Calculated properties

Compound & Symmetry & System & Method & Remark & Result \\
\hline
zinc-blende cadmium telluride & F-43m & Si_i & HSE06 hybrid DFT & a lower state may be missing; spin-orbit coupling matters here, and is left out; this method missed its lab check & transition level above valence band (+2/0) 1.13 eV; transition level below conduction band (+2/0) 0.44 eV \\
As vacancy near the heterointerface of In0.5Ga0.5P grown pseudomorphically on GaAs(001) & - & 4.9 Å from the interface 1 plane, in GaAs, coordinated to 4 Ga & HSE06 hybrid DFT & one site in one model; this method missed its lab check & transition level above valence band of GaAs (+1/-1) 0.70 eV; transition level below conduction band of GaAs (+1/-1) 0.55 eV; transition level above valence band of In0.5Ga0.5P (+1/-1) 1.06 eV; transition level below conduction band of In0.5Ga0.5P (+1/-1) 0.70 eV \\